| Compound | Symmetry | Method | Result |
|---|---|---|---|
| AgFeV2O7 | P-1 | r²SCAN+U | minimum optical phonon frequency at q = 0 47 cm^-1 |
| MgMnTi2O6 | R3 | r²SCAN+U | minimum optical phonon frequency at q = 0 183 cm^-1 |
| Mg3HgTe4 | P-43m | r²SCAN+rVV10 | minimum optical phonon frequency at q = 0 31 cm^-1; highest Γ-point phonon frequency including LO–TO splitting 285 cm^-1; mean infrared-active phonon frequency 55 cm^-1 |
| GeCl | R-3m | r²SCAN+D4 | minimum optical phonon frequency at q = 0 41 cm^-1; highest Γ-point phonon frequency including LO–TO splitting 436 cm^-1; total (electronic + ionic) dielectric constant normal to the layers 3.94 |
| Cd(H2PO2)2 | C2/c | r²SCAN+D4 | minimum optical phonon frequency at q = 0 56 cm^-1; highest Γ-point phonon frequency including LO–TO splitting 2452 cm^-1; total (electronic + ionic) dielectric constant normal to the layers 4.08 |
| LuMoO4 | C2/c | r²SCAN+U | minimum optical phonon frequency at q = 0 111 cm^-1 |
| Fe2WO6 | Pbcn | r²SCAN+U | minimum optical phonon frequency at q = 0 39 cm^-1 |
| MgNiSiO4 | Pnma | r²SCAN+U | minimum optical phonon frequency at q = 0 111 cm^-1 |
| InAlSb2 | P-4m2 | r²SCAN+rVV10 | minimum optical phonon frequency at q = 0 52 cm^-1; highest Γ-point phonon frequency including LO–TO splitting 322 cm^-1; max. principal static dielectric constant ε_s 13.8 |
| LiAgHgI4 | I-4 | r²SCAN+rVV10 | minimum optical phonon frequency at q = 0 26 cm^-1; highest Γ-point phonon frequency including LO–TO splitting 317 cm^-1 |
| Pb2V3O9 | Cc | r²SCAN+U | minimum optical phonon frequency at q = 0 2 cm^-1 |
| HgIn2Se4 | I-4 | r²SCAN+rVV10 | minimum optical phonon frequency at q = 0 43 cm^-1; maximum vibrational wavenumber 231 cm^-1 |